DFT results

rev-vdW-DF2 on r2SCAN+rVV10 geometries predicts that the reaction Si-C + H2O → Si-OH + H-C of one molecule with one Si-C bond in hydrogenated amorphous silicon carbonitride (SiCN:H) with 39% H (modelled as Si36N22C28H54) (at one 1.89 Å bond picked for a low product, with the attacked Si bonded to 1 H, 1 N and 2 C, and the leaving C to 1 H and 3 Si at angles of 90°, 110° and 146° to the bond) (remark: the same calculation in r2SCAN+rVV10 missed its lab check on reaction energies; the glass is a bond-switching model) has a ΔE_r with respect to the isolated gas molecule and the empty glass host (exothermic if < 0) of -1.97 eV.